Computed values

[DFT-r2SCAN] amorphous Ga-Zn oxide (Ga:Zn = 1:1), O atom (bonded to 1 Ga and 3 Zn; 3.48 Å from the defect) at interstitial H (charge +1; as a hydroxyl; nearest metals Zn at 2.3 Å, Zn at 2.3 Å, Ga at 2.4 Å, Zn at 2.5 Å and Ga at 3.0 Å) (remark: such values missed their lab check; a learned potential made the glass): C_Q(¹⁷O) = 2.91 MHz, electric field gradient asymmetry parameter = 0.16
[r2SCAN with semicore states] amorphous Ga-Zn-O with Ga:Zn = 1:5, O atom (bonded to 4 Zn at 1.94 to 1.96 Å), undefected host, quenched structure no. 6 (remark: such values missed their lab check; a learned potential made the glass): C_Q(¹⁷O) = -1.72 MHz
[r2SCAN with semicore states] amorphous In-Ga-O with In:Ga = 1:1, O atom (bonded to 3 In and 1 Ga at 2.03 to 2.32 Å), undefected host, quenched structure no. 8 (remark: such values missed their lab check; a learned potential made the glass): C_Q(¹⁷O) = -3.10 MHz
[DFT-r2SCAN] amorphous oxide with a metal composition of In:Ga:Zn = 2:1:3, O atom (neighbours Zn at 1.98 Å (which has 4 O), Zn at 1.98 Å (4 O), Zn at 2.09 Å (4 O), In at 2.10 Å (5 O); 2.54 Å from the defect) at an O vacancy (charge +2; the missing O was bonded to 1 In, 1 Ga and 2 Zn; nearest metals Zn at 2.1 Å, Zn at 2.3 Å, In at 2.4 Å, Ga at 2.4 Å and Zn at 3.3 Å) (remark: such values missed their lab check; a learned potential made the glass): C_Q(¹⁷O) = 4.05 MHz, electric field gradient asymmetry parameter = 0.54
[LAK on r2SCAN geometries] amorphous oxide with a metal composition of In:Ga:Zn = 2:3:1, O atom (bonded to 2 In and 1 Ga; 3.83 Å from the defect) at an O vacancy holding one H (charge -1; as H on metal; the missing O was bonded to 3 In; nearest metals In at 1.8 Å, In at 2.3 Å, In at 2.5 Å, Zn at 2.9 Å and Ga at 3.0 Å) (remark: such values missed their lab check; a learned potential made the glass; metals trap two of the electrons, and in HSE06 such forms are almost never as stable as charge +1): C_Q(¹⁷O) = 4.71 MHz
[LAK on r2SCAN geometries] amorphous Ga-Zn-O with Ga:Zn = 5:1, O atom (bonded to 2 Ga and 1 Zn; 3.11 Å from the defect) at an O vacancy (charge +2; the missing O was bonded to 3 Ga; nearest metals Ga at 1.8 Å, Ga at 1.9 Å, Ga at 2.6 Å, Ga at 3.2 Å and Ga at 3.3 Å) (remark: such values missed their lab check; a learned potential made the glass; includes a lasting rearrangement of the glass): C_Q(¹⁷O) = 4.82 MHz
[DFT-r2SCAN] amorphous In-Ga oxide (In:Ga = 2:1), O atom (bonded to 3 In and 1 Ga; 3.20 Å from the defect) at an O vacancy (charge 0; the missing O was bonded to 2 In and 1 Ga; nearest metals Ga at 1.6 Å, In at 1.9 Å, In at 2.6 Å, Ga at 3.1 Å and In at 3.6 Å) (remark: such values missed their lab check; a learned potential made the glass): C_Q(¹⁷O) = 2.71 MHz, electric field gradient asymmetry parameter = 0.72
[LAK on r2SCAN geometries] amorphous Ga-Zn-O with Ga:Zn = 2:1, O atom (bonded to 2 Ga and 1 Zn; 3.82 Å from the defect) at an O vacancy holding two H (charge 0; as two H on metals; the missing O was bonded to 2 Ga and 1 Zn; nearest metals Ga at 1.7 Å, Ga at 1.9 Å, Zn at 2.0 Å, Zn at 3.0 Å and Ga at 3.1 Å) (remark: such values missed their lab check; a learned potential made the glass): C_Q(¹⁷O) = 5.11 MHz
[HSE06 on r2SCAN geometries] amorphous InGaZnO4 generated with a cooling rate of 270 K/ps, O atom (bonded to 4 In; to 4 In and 1 Zn without the defect; 3.99 Å from the defect) at an O vacancy with one H 2.1 Å away (charge -1; as H on metal; the missing O was bonded to 1 Ga and 3 Zn; the metals nearest to the vacant site are Ga at 1.7 Å, Zn at 1.8 Å, Zn at 2.0 Å, Zn at 2.6 Å and Zn at 2.7 Å) (remark: such values missed their lab check; a learned potential made the glass; it may ionize in a larger cell; metals trap two of the electrons, and in HSE06 such forms are almost never as stable as charge +1; includes a lasting rearrangement of the glass): C_Q(¹⁷O) = 5.40 MHz
[LAK on r2SCAN geometries] amorphous oxide with a metal composition of In:Ga:Zn = 1:1:2, O atom (bonded to 1 In and 2 Ga; 3.76 Å from the defect) at interstitial H (charge -1; as H on metal; nearest metals Zn at 1.7 Å, Ga at 1.7 Å, Zn at 2.6 Å, Ga at 3.2 Å and In at 3.3 Å) (remark: such values missed their lab check; a learned potential made the glass; usually not the lowest form at this charge; includes a lasting rearrangement of the glass): C_Q(¹⁷O) = 5.03 MHz
[LAK on r2SCAN geometries] amorphous In-Ga oxide (In:Ga = 1:2), O atom (bonded to 2 In and 2 Ga; 3.99 Å from the defect) at interstitial H (charge -1; as a hydroxyl; nearest metals Ga at 2.3 Å, Ga at 2.5 Å, Ga at 2.5 Å, Ga at 2.6 Å and In at 3.0 Å) (remark: such values missed their lab check; a learned potential made the glass; metals trap two of the electrons, and in HSE06 such forms are almost never as stable as charge +1; includes a lasting rearrangement of the glass; the sign means little, as η is near 1): C_Q(¹⁷O) = -1.16 MHz
[LAK on r2SCAN geometries] amorphous In-Ga-O with In:Ga = 1:5, O atom (bonded to 3 Ga at 1.85 to 2.00 Å), undefected host, quenched structure no. 6 (remark: such values missed their lab check; a learned potential made the glass): C_Q(¹⁷O) = 5.31 MHz
[LAK on r2SCAN geometries] amorphous oxide with a metal composition of In:Ga:Zn = 10:1:1, O atom (bonded to 4 In at 2.13 to 2.39 Å), undefected host, quenched structure no. 6 (remark: such values missed their lab check; a learned potential made the glass): C_Q(¹⁷O) = 1.85 MHz
[HSE06 on r2SCAN geometries] amorphous Ga-Zn-O with Ga:Zn = 1:2, O atom (bonded to 1 Ga and 3 Zn; 3.42 Å from the defect) at an O vacancy (charge +2; the missing O was bonded to 4 Zn; nearest metals Zn at 2.4 Å, Zn at 2.5 Å, Zn at 2.7 Å, Zn at 2.8 Å and Zn at 3.2 Å) (remark: such values missed their lab check; a learned potential made the glass): C_Q(¹⁷O) = 3.27 MHz
[DFT-r2SCAN] amorphous In-Ga-Zn oxide (In:Ga:Zn = 3:2:1), O atom (bonded to 1 In and 2 Ga; 3.13 Å from the defect) at an O vacancy (charge +2; the missing O was bonded to 2 In and 1 Ga; nearest metals Ga at 2.3 Å, In at 2.5 Å, In at 2.6 Å, Zn at 2.9 Å and In at 3.1 Å) (remark: such values missed their lab check; a learned potential made the glass): C_Q(¹⁷O) = 3.94 MHz, electric field gradient asymmetry parameter = 0.80
[r2SCAN with semicore states] amorphous In-Ga-O with In:Ga = 3:1, O atom (bonded to 2 In and 1 Ga at 1.82 to 2.15 Å), undefected host, quenched structure no. 7 (remark: such values missed their lab check; a learned potential made the glass; the sign means little, as η is near 1): C_Q(¹⁷O) = -3.46 MHz
[DFT-r2SCAN] Ga2O3 in the amorphous state, O atom (bonded to 3 Ga; 2.63 Å from the defect) at an O vacancy (charge +2; the missing O was bonded to 3 Ga; nearest metals Ga at 2.1 Å, Ga at 2.1 Å, Ga at 2.2 Å, Ga at 3.1 Å and Ga at 3.1 Å) (remark: such values missed their lab check; a learned potential made the glass): C_Q(¹⁷O) = 6.71 MHz, electric field gradient asymmetry parameter = 0.23
[HSE06 on r2SCAN geometries] amorphous In-Zn-O with In:Zn = 1:5, O atom (bonded to 1 In and 3 Zn; 3.96 Å from the defect) at interstitial H (charge +1; as a hydroxyl; nearest metals Zn at 2.4 Å, Zn at 2.4 Å, Zn at 2.6 Å, Zn at 2.6 Å and In at 2.7 Å) (remark: such values missed their lab check; a learned potential made the glass; the sign means little, as η is near 1): C_Q(¹⁷O) = -2.36 MHz
[r2SCAN with semicore states] amorphous oxide with a metal composition of In:Ga:Zn = 1:3:6, O atom (bonded to 1 In and 2 Ga at 1.86 to 2.09 Å), undefected host, quenched structure no. 7 (remark: such values missed their lab check; a learned potential made the glass): C_Q(¹⁷O) = 5.71 MHz
[HSE06 on r2SCAN geometries] amorphous oxide with a metal composition of In:Ga:Zn = 1:4:1, O atom (bonded to 1 In and 2 Ga; to 2 In and 2 Ga without the defect; 3.40 Å from the defect) at an O vacancy (charge +2; the missing O was bonded to 3 Ga; nearest metals Ga at 2.4 Å, Ga at 2.7 Å, Ga at 2.9 Å, Ga at 3.3 Å and Ga at 3.5 Å) (remark: such values missed their lab check; a learned potential made the glass): C_Q(¹⁷O) = 4.77 MHz
[HSE06 on r2SCAN geometries] amorphous In-Zn-O with In:Zn = 1:1, O atom (bonded to 1 In and 3 Zn; 3.52 Å from the defect) at interstitial H (charge -1; as a hydroxyl; nearest metals Zn at 2.5 Å, Zn at 2.7 Å, In at 2.8 Å, In at 2.8 Å and In at 3.0 Å) (remark: such values missed their lab check; a learned potential made the glass; it may ionize in a larger cell; metals trap two of the electrons, and in HSE06 such forms are almost never as stable as charge +1): C_Q(¹⁷O) = -3.51 MHz
[DFT-r2SCAN] amorphous In-Zn-O with In:Zn = 2:1, O atom (bonded to 3 In; 3.09 Å from the defect) at interstitial H (charge -1; as H on metal; nearest metals In at 1.8 Å, In at 1.9 Å, Zn at 2.6 Å, In at 3.2 Å and Zn at 3.5 Å) (remark: such values missed their lab check; a learned potential made the glass; usually not the lowest form at this charge): C_Q(¹⁷O) = 5.22 MHz, electric field gradient asymmetry parameter = 0.60
[LAK on r2SCAN geometries] amorphous In2O3, O atom (bonded to 4 In; 2.74 Å from the defect) at an O vacancy (charge 0; the missing O was bonded to 4 In; nearest metals In at 1.9 Å, In at 2.0 Å, In at 2.4 Å, In at 2.5 Å and In at 3.6 Å) (remark: such values missed their lab check; a learned potential made the glass; it may ionize in a larger cell; the sign means little, as η is near 1): C_Q(¹⁷O) = -1.75 MHz
[DFT-r2SCAN] amorphous In-Zn-O with In:Zn = 1:2, O atom (bonded to 2 In and 3 Zn; 3.29 Å from the defect) at interstitial H (charge -1; as H on metal; nearest metals In at 1.9 Å, In at 2.0 Å, Zn at 2.8 Å, In at 2.9 Å and Zn at 3.1 Å) (remark: such values missed their lab check; a learned potential made the glass; usually not the lowest form at this charge): C_Q(¹⁷O) = -2.87 MHz, electric field gradient asymmetry parameter = 0.82